crystal; symmetry; case; lab value; functional; remark; result
B1 lead selenide; -; -; bulk modulus 50 GPa; PBEsol; -; incompressibility 54 GPa
WMoO6; P4mm; neutral O-site vacancy (next to 1 W), pure-element reservoirs, 32-atom supercell; -; PBE; -; defect formation energy 3.18 eV
Nb2AlN3; C2/m; S substituting for N (next to 3 Al and 3 Nb), 1 in 18; -; r²SCAN; doubtful: it includes the strain energy of another functional's geometry; substitutional energy 2.34 eV
TaWC2; Pmm2; neutral W-on-Ta antisite defect, 32-atom simulation cell; -; PBEsol; -; density of states N(E) averaged over approximately EF ± 0.4 eV 0.533 states/eV per atom
W2S3Te; Pmn2_1; freestanding sheet, 3-layer slab; -; r2SCAN+D3(BJ); doubtful; work function 5.88 eV
FeCoPdNi; Pmmm; Au-on-Ni substitution, 25% Au-doped; -; PBEsol; -; "lattice parameter a 3.626 Å; b-axis lattice constant 3.634 Å; lattice constant c 3.718 Å; average nearest-neighbor distance at the 12-coordinate dopant site 2.650 Å; volumetric strain based on volume per atom 3.830 %"
CdInGaS4; Ama2; -; -; LDA; doubtful: it includes the strain energy of another functional's geometry; enthalpy of formation -0.69 eV/atom
CaAgNiP2; I-4m2; (100) surface, 6.1 Å film; -; PBE; -; work function 3.71 eV
NbC; P63/mmc; -; -; PBE; -; density of states N(E) averaged over approximately EF ± 0.2 eV 0.231 states/eV per atom
sphalerite zinc telluride; -; Bi-on-Te substitution, 1 of 16 replaced; -; PBEsol; -; substitutional energy 1.82 eV
PtPdSe2S2; P2_1/c; (010) slab, d_slab = 5.6 Å; -; PBE; -; calculated minimum direct energy gap 0.406 eV
L10 AgAu; -; -; -; LDA; doubtful: it includes the strain energy of another functional's geometry; ΔH_mix from the Fm-3m end members Au and Ag -66.85 meV/atom
NiFe; R-3m; (10-10) slab, d_slab = 4.3 Å; -; PBEsol; doubtful; density of states N(E) averaged over approximately EF ± 0.2 eV 1.119 states/eV per atom
Mg2SO; P4/mmm; -; -; PBE+D3(BJ); -; calculated electronic band gap 3.13 eV
beta-indium monoselenide; -; neutral Se-site vacancy, 32-atom supercell at +1.5% equibiaxial strain parallel to (0001), In-rich growth conditions; -; MACE-MPA-0+D3(BJ) (machine-learned potential); -; defect formation energy 1.51 eV
PbBrI; R3m; freestanding sheet, 1-layer slab; -; r²SCAN; doubtful; ionization potential 7.09 eV